Computed values

Q: What does PBEsol give for the (010) surface of As3 Ba1 (space group #14) (film 7.8 angstroms in thickness)?
A: The surface energy is 0.45 J/m².

Q: What does HSE06 give for the (10-10) surface of Hf1 Zr2 (space group #191) (film 17.1 angstroms in thickness)?
A: The work function is 3.18 eV.

Q: What does HISS+SOC give for Hg substituting for Zn in CdZnSeTe (space group I212121) (1 in 8)?
A: The theoretical widest gap near the Fermi level is 1.534 eV and the theoretical gap between filled and empty levels is 1.534 eV.

Task: estimate the mBEEF result for Ag1 Al4 Cu1 Ni1 (space group #6) (remark: doubtful: it includes the strain energy of another functional's geometry).
Answer: energy of formation -0.19 eV per atom

Q: What does optB88-vdW give for a Pb atom occupying a Ga lattice site (12-fold site) in Ga5 Pd1 Sc3 (space group #189) (10% Pb-doped)?
A: The density of states within about 0.4 eV of the Fermi level is 0.376 states/eV per atom.

Q: What does PET-MAD-S 1.6 (machine-learned potential) give for AuZn5 (space group P21/m) (remark: doubtful)?
A: The shear modulus (Hill average) is 15.67 GPa, the Young's modulus (Hill average) is 44.39 GPa, the Poisson's ratio (Hill average) is 0.416, the longitudinal speed of sound in a polycrystal is 3.334 km/s, the transverse speed of sound in a polycrystal is 1.261 km/s and the elastic Debye temperature is 173.8 K.

Task: estimate the TASK result for a Pb atom occupying a Na lattice site (4-fold site) in Ga2 Na2 O2 S1 Se1 (space group #6) (1 of 8 replaced).
Answer: net spin moment of the cell 1 μB and largest spin moment on one atom 0.310 μB

Q: What does HSEsol give for C substituting for N (site 2 of 2) in Sc4ZnN3 (space group P63/mmc) (5.56% C)?
A: The density of states within about 0.4 eV of the Fermi level is 0.294 states/eV per atom.